Calculations on a C atom (in C4H10AlO; bonded to 3 H and Al) of the adsorbed product of the step O-H* + AlMe2(OiPr) → O-AlMe(OiPr)* + CH4 on amorphous Ta2O5 bearing 4.7 OH groups per square nanometer (coverage 0.79 × 10¹⁴ cm⁻²) with r2SCAN on r2SCAN+rVV10 geometries (remark: one small patch, and a learned potential made the glass; the surface is metastable, as it has a lower form; the product may have lower forms) yield a Bader charge of C (ground state) of -0.72 e, a Bader charge of C (with the core hole, counting its charge) of -1.37 e and an adsorbate's gain of Bader electrons with the core hole (which overstates the charge transfer) of 0.10.

Calculations on the ligand transfer F* + TiCl4 → Cl* + TiFCl3, which hands Cl to a top Hf atom (originally bonded to 5 F and 3 O; already with 2 Cl in place of as many F; already 2.8 Å from its original site) on fluorinated monoclinic HfO2(-111), with 18.3 F per nm² (1.31 nm² cell) with HSE06-D3(BJ)//r2SCAN+rVV10 (remark: r2SCAN+rVV10 missed its lab check on barriers; a higher saddle may lie on the way; a lower path may exist; the barrier may be largely the molecule's release from another site; the starting surface has a lower form; the surface is metastable, as it has a lower form) yield a transition-state energy (relative to the separated reactants) of 0.36 eV and a reverse barrier (from an intermediate) of 0.06 eV.

With r²SCAN, we obtain for an added N atom (bonded to 2 Ti at 1.78 to 1.96 Å and 1 Hf at 2.05 Å; 1.5 Å into the monoclinic HfO2(010) from the electrode's outer plane) at N on O's site (1.5 Å into the monoclinic HfO2(010) from the electrode's outer plane) in a stack of TiN(001)/monoclinic HfO2(010)/TiN(001) capacitor with excess oxygen (7.5 atoms/nm²) (remark: one small model of the interface; includes a wider rearrangement of the stack) a Bader charge of N (ground state) of -1.43 e and a gain of electrons on the atom with a core hole (in the bands within about 1 eV of the Fermi level) of 0.00.

Calculations on the Ir_Cu + C_i defect complex in copper (space group Fm-3m) (3.16 Å pair in a 108-site cell, 3 host atoms common to both first shells, C–Cu coordination number 6) with r²SCAN yield a shortest C-Cu distance of 1.91 Å.

With LAK on r2SCAN geometries, we obtain for an In atom (neighbours O at 2.09, 2.12, 2.15, 2.18, 2.32 and 2.36 Å; nearest metal In at 2.99 Å; 4.01 Å from the defect) at an O vacancy with one H 3.0 Å away (charge 0; as H on metal; the missing O was bonded to 2 In, 1 Ga and 1 Zn; the metals nearest to the vacant site are In at 1.9 Å, In at 2.0 Å, In at 2.6 Å, In at 2.9 Å and In at 3.4 Å) in non-crystalline In–Ga–Zn oxide with [In]:[Ga]:[Zn] = 2:3:1 (remark: not checked against measurements; a learned potential made the glass; the structure isn't a minimum in HSE06; the isotropic part lacks core polarization; this form is never the stable one in HSE06) an isotropic ¹¹⁵In hyperfine coupling of 51.3 MHz, a principal ¹¹⁵In hyperfine value (smallest in size) of 50.6 MHz, a principal ¹¹⁵In hyperfine value (middle in size) of 51.3 MHz and a principal ¹¹⁵In hyperfine value (largest in size) of 52.1 MHz.

Calculations on the reaction Ru(acac)2(CO)2* + O* → Ru(CH3C(O)CHC(CH2)O)(acac)(CO)2* + OH* on Ru(0001) precovered with 7.5 O per nm² (1.59 nm² cell, acac: acetylacetonate) with harmonic transition-state theory on RPBE//rev-vdW-DF2 (remark: may be too fast, as any rise to the separated fragments isn't counted) yield a log10 of the forward rate constant in s⁻¹ (200 °C, per site at unit coverages) of 0.7, a log10 of the forward rate constant in s⁻¹ (300 °C, per site at unit coverages) of 2.8 and a log10 of the forward rate constant in s⁻¹ (400 °C, per site at unit coverages) of 4.3.

Calculations on AlH2(CH3)* dissociating to AlH(CH3)* + H* on Al/Cu-terminated θ-CuAl2(101) with RPBE//rev-vdW-DF2 yield an activation barrier from the adsorbed reactant of 0.21 eV and an energy of the transition state relative to the gas-phase reactant of -0.93 eV.

With rev-vdW-DF2, we obtain for the reaction CH2CH* + O* → CH2C* + OH* on Ir(100) (remark: not checked against measurements) a reaction energy (each species adsorbed separately) of -0.24 eV.

With r2SCAN+rVV10, we obtain for the etch step (*Ge)(*Si)(*SiH)GeH + H(g) → (*Ge)(*Si)GeH2 + *SiH• (H• breaking the Ge-Si dimer bond, from the Ge side) on H/Si0.5Ge0.5(100)-(2×1) at a coverage of one H on each dimer atom (at a site with one Ge that starts bonded to H at 1.54, Si at 2.40, Si at 2.46 and Ge at 2.44 Å, whose 2.46 Å bond breaks, 1.22 nm² cell) (remark: its k-points omit Γ, so the gap may be too wide; one random arrangement of the alloy) a highest occupied level of the slab (before the step, relative to vacuum) of -5.06 eV and a lowest unoccupied level of the slab (before the step, relative to vacuum) of -3.38 eV.

With RPBE//r2SCAN+rVV10, we obtain for the reaction SiH2Br2(g) → SiH2Br* + Br* (dissociative adsorption) at two neighbouring rebonded atoms at a step's foot (bare Si and bare Si) on Si(001)-(2×1) with SB steps having rebonded edges and H passivation away from the reaction site (lateral cell area of 4.73 nm²) (remark: r2SCAN+rVV10 missed its lab check on barriers; a lower path may exist) an activation barrier (from the adsorbed state) of 0.02 eV, a transition-state energy (relative to the separated reactants) of 0.10 eV, a reverse barrier of 2.10 eV and an overall barrier (largest rise from any state to a later one) of 0.10 eV.

Calculations on ZnO (wurtzite), Na content 16.7% and B content 16.7% of cation sites (stress-free, single Zn32Na8B8O48 special quasirandom structure, collective polarization reversal through the hexagonal-BN-like intermediate) with HSE06 on r2SCAN+rVV10 geometries yield a calculated band gap (at the transition state) of 2.59 eV.

With r2SCAN+rVV10, we obtain for the reaction Ge-S + H2 → Ge-H + H-S of one molecule with one Ge-S bond in GeS2 glass (pre-reaction complex at a representative 2.26 Å Ge–S bond, attacked Ge coordinated by 4 S, leaving S by 2 Ge at 83° to that bond) (remark: a learned potential made the glass) a Bader charge of the attacked Ge of 1.40 e, a Bader charge of the leaving S of -0.70 e, a Bader charge of the molecule's attacking H of -0.01 e and a Bader charge of the transferred H of 0.00 e.

Calculations on the H–P complex (H_i–P_Te) in zinc-blende cadmium telluride (charge 0, C3v symmetry, local vibrational mode: the highest of 4, mainly a stretch of P-H) with r²SCAN (remark: the structure may be metastable in r2SCAN) yield an anharmonic fundamental wavenumber (along this mode alone) of 2188 cm-1, an anharmonic first-overtone wavenumber of 4285 cm-1, an anharmonic fundamental wavenumber (with D in place of H) of 1590 cm-1, an anharmonic H/D wavenumber ratio of 1.376 and an anharmonic change of the wavenumber (from the harmonic one) of -4.3 %.

With HSE06 on r2SCAN+rVV10 geometries, we obtain for polar orthorhombic (Pca21) Hf0.5Zr0.5O2 ((011) thin film, 0% epitaxial strain, one Hf16Zr16O64 SQS supercell, lowest unconstrained path found for ferroelectric switching of 32 f.u.) (remark: not checked against measurements) a switching barrier of 66.8 meV per formula unit.

Calculations on an In atom (bonded to 5 O; to 6 O without the defect; 3.79 Å from the defect) at interstitial H (charge -1; as H on metal; nearest metals Zn at 1.7 Å, In at 1.8 Å, Zn at 2.8 Å, Ga at 3.1 Å and In at 3.2 Å) in non-crystalline In–Ga–Zn oxide with [In]:[Ga]:[Zn] = 3:1:1 with r²SCAN (remark: not checked against measurements; a learned potential made the glass; usually not the lowest form at this charge; without the cell's charged background, about 0.2 eV higher per unit of positive charge; with the core hole its sign may differ) yield an initial-state In 1s binding-energy shift (relative to its element's mean in the defect-free film) of 0.03 eV and an initial-state In 1s binding-energy shift (relative to the same atom without the defect) of -0.05 eV.

Calculations on an intermediate of the gas-phase ligand exchange Pt(CH3)2(cod) + SiH2Cl2 → PtH(CH3)(cod) + SiHCl2CH3 (singlet, whose only reacting bonds are the old Pt-C and the new Pt-H; cod: 1,5-cyclooctadiene) with ωB97X-D3(BJ) yield an entropy at 298 K and 1 bar relative to the separated reactants of -183.3 J/(mol K), a Pt-Si distance (additional bond between the two reactants) of 2.27 Å, a Pt-Si Mayer bond order (additional bond between the two reactants) of 0.88 and a total Hirshfeld charge on the first reactant's atoms of 0.23 e.

With PBEsol on r2SCAN geometries, we obtain for a substitutional Pd impurity at the Ti site (Pd_Ti) in titanium carbide (space group Fm-3m) (remark: not checked against measurements) a solution energy (against bulk Pd and bulk Ti) of 4.93 eV.

With r2SCAN+rVV10 with HSE06 band edges + a hydrogenic model with r2SCAN's band mass, we obtain for a F interstitial defect (F_i) in B1 lead selenide (at the chemical-potential limit giving the lowest formation energy, Δμ(F) = -3.23 eV (elemental reference)) (remark: a lower state may be missing; not checked against measurements) a formation energy with Fermi level at valence band top (charge 0) of 0.92 eV.

Calculations on an In atom (bonded to 6 O; 3.66 Å from the defect) at an O vacancy holding one H (charge -1; as H on metal; the missing O was bonded to 1 In, 2 Ga and 1 Zn; nearest metals Ga at 1.8 Å, In at 1.9 Å, Ga at 2.3 Å, Zn at 2.3 Å and Ga at 3.5 Å) in non-crystalline In–Ga–Zn oxide with [In]:[Ga]:[Zn] = 3:2:1 with LAK on r2SCAN geometries (remark: such values missed their lab check, which had only other elements; a learned potential made the glass; metals trap two of the electrons, and in HSE06 such forms are almost never as stable as charge +1) yield a quadrupole coupling C_Q of ¹¹⁵In of -117 MHz.

With PBEsol ΔSCF on r2SCAN+rVV10 geometries, we obtain for a C atom (in C6H17HfN2O; bonded to 3 H and N; C-N 1.47 Å) of the adsorbed product of the step O-Hf(NEtMe)3* + H2O → O-Hf(NEtMe)2(OH)* + HNEtMe (earlier: Hf(NEtMe)4 binds at O-H and loses NEtMe as HNEtMe) on amorphous InGaZnO4 bearing 6.9 OH groups per square nanometer (coverage 0.86 × 10¹⁴ cm⁻²) (remark: its lab check passed, but had no case like this; one small patch, and a learned potential made the glass; the surface is metastable, as it has a lower form; the product may have lower forms) a core-level C 1s binding energy (from the vacuum level of the adsorbate-free surface, calibrated to one measured line) of 289.95 eV.

With optB88-vdW//rev-vdW-DF2, we obtain for the reaction SiBrI* → SiBr* + I* on Si-terminated ZrSi2(021) (axes c < a < b) (remark: not checked against measurements) a reaction energy (each species adsorbed separately) of -0.96 eV.

Calculations on the reaction 0.6071 Mo5Si3(s) + SiH3N(CH3)2(g) → 1.036 MoSi2(s) + 1/4 Si3N4(s) + 2 MoC(s) + 9/2 H2(g) with RPBE//rev-vdW-DF2 (remark: not checked against measurements) yield an electronic reaction energy of -0.29 eV, a reaction free energy with each gas at 1 bar (200 °C) of -2.55 eV, a reaction free energy with each gas at 1 bar (300 °C) of -2.87 eV and a reaction free energy with each gas at 1 bar (400 °C) of -3.20 eV.

Calculations on the Zn–Mg complex (Zn_Al–Mg_Al) in wurtzite aluminum nitride (space group P6_3mc) (charge 0, spin 1, about Cs symmetry, nucleus: N with 3 Al at 1.92 to 1.93 Å and 1 Zn at 2.13 Å, 3.36 Å from the atom with the most spin) with r2SCAN on HSE06 geometries yield a quadrupole coupling eQVzz/h of ¹⁴N of 4.47 MHz and a net spin on the atom (in its Voronoi cell) of 0.488 electrons.

Calculations on an ordered monolayer of the thiol C12H26S (R-SH → RS* + ½ H2, R = dodecyl) on clean Pd(111) (Γ = 5.09 molecules nm⁻², 1/cell) with rev-vdW-DF2 (remark: this kind of calculation missed its lab check; r2SCAN+rVV10's magnetism here may be an artefact; such tilts were far too large) yield a tilt of the tails from the surface normal of 29 degrees.